Calculated properties

second transition state in the aqueous cleavage of the Sn-O bond of Sn(CH3)(OH)2-OSn(OH)2CH3 (a cluster model of a tin-oxo resist) by H2O2 (keeping its O-O bond), 3 further explicit waters, etchant at 1 mol/L, a path on which the metal first binds the new group; at this point: H transfer
functional: ωB97M-V/SMD//B3LYP-D4
Sn-O Wiberg bond order (bond to the leaving group): 0.52
IAO atomic charge at the Sn centre: 1.84 e
IAO partial charge of the leaving oxygen atom: -0.85 e

first intermediate in the aqueous cleavage of the Sn-O bond of SnF3-OSi(OH)3 (a cluster model of a silicate of Sn) by HF with H3O⁺, 3 further explicit waters, etchant at 1 mol/L, its parts already together, a path on which the metal first binds the new group; at this point: with the bond whole and a new group other than water on the metal
functional: ωB97M-V/SMD//B3LYP-D4
Sn-O Wiberg bond order (bond to the leaving group): 0.54
IAO atomic charge at the Sn centre: 2.13 e
IAO partial charge of the leaving oxygen atom: -1.04 e

third transition state in the aqueous cleavage of the Sn-O bond of Sn(OH)3-OSi(OH)3 (a cluster model of a silicate of Sn) by HF with H3O⁺, 3 further explicit waters, etchant at 1 mol/L, its parts already together, a path on which the metal first binds the new group; at this point: Sn-O breaks
functional: ωB97M-V/SMD//B3LYP-D4
Sn-O Wiberg bond order (bond to the leaving group): 0.16

TS1 for Sn–O cleavage by HF in the SnO2 cluster model Sn(OH)F2-OSn(OH)3 in aqueous solution, 3 further explicit waters, etchant at 1 mol/L, a path on which the metal first binds the new group; at this point: Sn-F forms
functional: ωB97M-V/SMD//B3LYP-D4
Sn-O Wiberg bond order (bond to the leaving group): 0.49
IAO atomic charge at the Sn centre: 2.08 e
IAO partial charge of the leaving oxygen atom: -0.84 e

intermediate in the aqueous cleavage of the Sn-O bond of Sn(OH)3-OGa(OH)2(H2O) (a cluster model of an oxide of In, Ga, Zn or Sn, such as IGZO or ITO) by HCl, 3 further explicit waters, etchant at 1 mol/L, its parts already together, a path on which the metal first binds the new group; at this point: with the bond whole and a new group other than water on the metal
functional: ωB97M-V/SMD//B3LYP-D4
Sn-O Wiberg bond order (bond to the leaving group): 0.37
IAO atomic charge at the Sn centre: 1.84 e
IAO partial charge of the leaving oxygen atom: -0.83 e
Wiberg bond index of the newly formed Sn–Cl bond: 0.63